Calculations on orthorhombic InAlN₂ [Pmc2₁, orthorhombic] (-0.8% (010) biaxial strain) with r²SCAN yield a longest In bond length in the first coordination shell of 2.178 angstrom and an ε⊥ (normal to the (010) plane) of 0.607 %.
With r²SCAN, we obtain for orthorhombic Cu₂In [Cmcm, orthorhombic] (2 GPa) a longest In bond length in the first coordination shell of 3.416 angstrom and a volume strain εV of -2.077 %.
With PBEsol, we obtain for orthorhombic InAl₂PAs₂ [Imm2, orthorhombic] (4 GPa) a longest In bond length in the first coordination shell of 2.587 angstrom and a volume strain εV of -4.952 %.
Calculations on orthorhombic Cr₂InB₂ [Cmmm, orthorhombic] (+3% [010] uniaxial strain) with r²SCAN yield a longest In bond length in the first coordination shell of 2.934 angstrom and a mean transverse strain ε_trans of -0.649 %.
With r²SCAN, we obtain for orthorhombic InAl₂NP₂ [Imm2, orthorhombic] (4 GPa) a longest In bond length in the first coordination shell of 2.504 angstrom and a volume strain εV of -3.504 %.
With r²SCAN, we obtain for orthorhombic In₄PAsSb₂ [Pmm2, orthorhombic] (1.5 GPa) a longest In bond length in the first coordination shell of 2.777 angstrom and a volume strain εV of -2.679 %.
With r²SCAN, we obtain for orthorhombic CuInSSe [I2₁2₁2₁, orthorhombic] (-0.75% [001] uniaxial strain) a longest In bond length in the first coordination shell of 2.594 angstrom and a mean transverse strain ε_trans of 0.296 %.
Calculations on triclinic In₂Se₅S [P1, triclinic] (+1% [001] uniaxial strain) with r2SCAN+D3(BJ) yield a longest In bond length in the first coordination shell of 2.658 angstrom and a mean transverse strain ε_trans of -0.242 %.
With r²SCAN, we obtain for In3Se2S2 [C2/m] (-4.5% biaxial strain in the (001) plane) a longest In bond length in the first coordination shell of 2.833 angstrom and an ε⊥ (normal to the (001) plane) of 3.695 %.
With HSE06+D3, we obtain for InSe [C2/m] (-1.5% biaxial strain in the (100) plane) a longest In bond length in the first coordination shell of 2.785 angstrom.
Calculations on orthorhombic La₂InGa₃Al₄ [Amm2, orthorhombic] (-1.6% [001] uniaxial strain) with r²SCAN yield a longest In bond length in the first coordination shell of 2.752 angstrom and a mean transverse strain ε_trans of 0.600 %.
Calculations on orthorhombic MnFeInGa [Pmmm, orthorhombic] (-1% (010) biaxial strain) with r²SCAN yield a longest In bond length in the first coordination shell of 2.819 angstrom and an ε⊥ (normal to the (010) plane) of 0.845 %.